Calculated properties

When the (061) face of orthorhombic LaAgSi$_{2}$ (Cmcm, No. 63) is calculated with DFT-r2SCAN, the γ$_{surf}$ is 1.02 J m⁻².
We ran DFT-HSE06 on tetragonal MgCdZn$_{2}$Te$_{4}$ (I$\bar{4}$2m, No. 121) and found that its theoretical energy gap is 2.18 eV.
We ran r2SCAN+rVV10 on TlNdTe4 (P4/nbm) (remark: no self-trapped carrier was found) and found that its STH binding energy is 0.00 eV.
When monoclinic Zn$_{16}$O$_{15}$Se (Cm, No. 8) is calculated with B3LYP, the calculated density is 5.53 g/cm3 and the decomposition energy (negative if stable) is 43 meV atom⁻¹.
When a Zn2Pd3Er(0001) slab (P-3m1) is calculated with DFT-r2SCAN, the γ$_{surf}$ is 1.27 J m⁻².
We ran DFT-r2SCAN on a dilute Al impurity in monoclinic HfTi$_{5}$C$_{5}$ (C2/m, No. 12) and found that its solution enthalpy ΔH$_{sol}$ of aluminum is 1.10 eV, its Al dissolution enthalpy under solute-saturated conditions is 1.78 eV and its lattice volume change per dissolved aluminum atom is -1.1 Å3.
When the (0001) face of anti-CdI2-type Ta$_{2}$C (slab: large) is calculated with RPBE, the RPBE-calculated hydrogen adsorption energy ΔE_H* is -1.11 eV, the RPBE E$_{ad}$(OH) is -1.573 eV and the ΔE(*H) − ΔE(*OH) (GGA-RPBE) is 0.46 eV.
When a neutral sulfur vacancy in monoclinic LiNdS$_{2}$ (P2$_{1}$/c, No. 14) is calculated with r2SCAN+rVV10 (remark: 4f moments left out), the net moment change per monovacancy (ΔM$_{vac}$) is 0.00 μB.
When TbCu3Te3 (R-3) is calculated with r2SCAN+rVV10, the incompressibility is 57 GPa.
We ran r2SCAN+rVV10 on tetragonal KLiO (P4/nmm, No. 129) and found that its V/N is 12.7 Å³/atom.
When the carbon self-interstitial in cubic Mg$_{2}$C (Fm$\bar{3}$m, No. 225) is calculated with the study of a defect in DD-RSH-CAM (with r2SCAN's lattice and size correction), the E$_{C}$ − E$_{D}$ (DD-RSH-CAM) is 0.03 eV and the distance of the deepest charge transition level from the closer band edge, calculated with DD-RSH-CAM is 0.52 eV.
When tetragonal CaPd$_{4}$P$_{2}$ (P4$_{2}$/mnm, No. 136) is calculated with DFT-r2SCAN, the elongation of the equilibrium morphology is 1, the flatness of the Wulff construction is 1.09, the area-weighted mean surface energy from the Wulff construction is 1.11 J m⁻², the 5 nm particle formation energy is -0.644 eV per atom, the equilibrium crystal shape (ECS) sphericity Ψ is 0.94 and the {001} Wulff area fraction is 1.9 %.
We ran r2SCAN+rVV10 on rhombohedral RbSmS$_{2}$ (R$\bar{3}$m, No. 166) and found that its shear modulus of elasticity is 29 GPa and its E-modulus is 71 GPa.
We ran r2SCAN+rVV10 on triclinic Rb$_{2}$BaCl$_{6}$ (P$\bar{1}$, No. 2) and found that its shear modulus of elasticity is 8 GPa and its E-modulus is 22 GPa.
When monoclinic Mg$_{16}$Cr$_{7}$N$_{24}$S (Pm, No. 6) is calculated with DFT-HSE06, the calculated density is 3.34 g/cm3 and the decomposition energy (negative if stable) is 116 meV atom⁻¹.
We ran the study of a defect (r2SCAN, along one configuration coordinate) on magnesium-site thallium in cubic MgF$_{2}$ (Pa$\bar{3}$, No. 205) and found that its defect emission linewidth (FWHM) at T = 300 K is 0.84 eV and its defect Huang-Rhys factor S is 33.8.
As measured, Zn2SiO4 (R-3) has a band gap of 5.4 eV (willemite). When alpha-Zn$_{2}$SiO$_{4}$ is calculated with DFT-HSE06, the theoretical direct band gap is 4.83 eV.
When tetragonal AgBiOS (P4/nmm, No. 129) is calculated with r2SCAN+rVV10, the incompressibility is 92 GPa.
We ran DFT-r2SCAN on a neutral sulfur vacancy in rhombohedral BiInS$_{2}$ (R$\bar{3}$m, No. 166) (S-rich) and found that its defect formation energy is 1.60 eV.
When monoclinic CuAl(SO$_{4}$)$_{2}$ (C2/m, No. 12) is calculated with r2SCANh, the V/N is 12.5 Å³/atom.
When the (103) surface of V5GaC2 (Immm) is calculated with DFT-r2SCAN, the γ$_{surf}$ is 2.58 J m⁻².
When Zr4SiN2 (Cmcm) is calculated with DFT-PBEsol, the calculated density is 6.66 g/cm3, the decomposition energy (negative if stable) is 57 meV atom⁻¹ and the electronic DOS g(E$_{F}$) is 0.43 per eV per atom.
When orthorhombic Mn$_{11}$Ge$_{8}$ (Pnma, No. 62) is calculated with DFT-r2SCAN, the incompressibility is 80 GPa.
When a neutral selenium vacancy in rhombohedral InGeSe (R$\bar{3}$m, No. 166) is calculated with r2SCAN+rVV10, the net moment change per monovacancy (ΔM$_{vac}$) is 0.00 μB.
When tetragonal Ca$_{2}$Pt$_{7}$GaP$_{3}$ (I$\bar{4}$m2, No. 119) is calculated with DFT-r2SCAN, the calculated density is 12.27 g/cm3, the decomposition energy (negative if stable) is -2 meV atom⁻¹, the E$_{coh}$ is 5.31 eV per atom and the electronic DOS g(E$_{F}$) is 0.31 per eV per atom.
We ran DFT-HSE06 on NaSbP2S6 (P21) and found that its theoretical energy gap is 2.97 eV.
When the (021) surface of TiIr (Cmmm) is calculated with DFT-r2SCAN, the γ$_{surf}$ is 1.98 J m⁻².
When tetragonal Ca$_{2}$MnO$_{4}$ (I4/mmm, No. 139) is calculated with DFT-r2SCAN, the shear modulus of elasticity is 98 GPa and the E-modulus is 245 GPa.
We ran r2SCAN+rVV10 on SnSe5 (C2/m) and found that its net spin moment is 0.00 μB/atom.
When Sr2InGe (P21/m) is calculated with DFT-r2SCAN, the V/N is 32.6 Å³/atom.
We ran DFT-r2SCAN on hexagonal GdHg$_{3}$ (P6$_{3}$/mmc, No. 194) and found that its average energy of a set of vacancies is 0.74 eV.
When hexagonal VW$_{7}$S$_{16}$ (P$\bar{6}$m2, No. 187) is calculated with HSE06+D3, the calculated density is 7.73 g/cm3 and the decomposition energy (negative if stable) is 27 meV atom⁻¹.